Simulation summary

compound  case  method  remark  result
gaseous SbCl2(NCO)  name: dichloro(isocyanato)antimony  ωB97M-V//ωB97X-D3(BJ)  -  Sb 5p share of the extra electron's orbital in the relaxed anion 77 %; Cl 3p share of the extra electron's orbital in the relaxed anion 14 %; root-mean-square radius of the extra electron's orbital in the relaxed anion 2.0 Å
gaseous Sb(OMe)  name: methoxoantimony  ωB97M-V//ωB97X-D3(BJ)  -  Sb 5p share of the extra electron's orbital in the relaxed anion 96 %; root-mean-square radius of the extra electron's orbital in the relaxed anion 2.0 Å
gaseous SbBr3  name: antimony tribromide  ωB97M-V//ωB97X-D3(BJ)  -  Sb 5p share of the extra electron's orbital in the relaxed anion 73 %; Br 4p share of the extra electron's orbital in the relaxed anion 25 %; root-mean-square radius of the extra electron's orbital in the relaxed anion 2.1 Å
gaseous SbFCl  name: chlorofluoroantimony  ωB97M-V//ωB97X-D3(BJ)  a ground state's spin is unsure  Sb 5p share of the extra electron's orbital in the relaxed anion 89 %; Cl 3p share of the extra electron's orbital in the relaxed anion 5 %; root-mean-square radius of the extra electron's orbital in the relaxed anion 1.9 Å